First-principles data

| crystal | symmetry | system | method | remark | result |
|---|---|---|---|---|---|
| (110)-oriented tetragonal GeLaRh surface | I41md | slab thickness = 12.2 Å | r²SCAN+D3(BJ)-ATM+SOC | doubtful: it includes the strain energy of another functional's geometry | E_surf 1.3 J m-2 |
| (110)-oriented tetragonal CaS4Sr3 surface | P4/mmm | slab thickness = 5.9 Å | AM05 | doubtful: it includes the strain energy of another functional's geometry | E_surf 0.4 J m-2 |
| NiAgCu2 | R-3m | (11-20) surface, 7.9 Å film | GGA-PBEsol | - | mean nearest-neighbour distance 2.438 Å; film thickness measured between the outermost atomic centers 7.109 Å; minimum nearest-neighbour distance 2.293 Å |
| tetragonal Ga2HfTi | P4/mmm | - | SCAN+rVV10 | - | DOS within ~0.4 eV of E_F 0.614 states/eV per atom |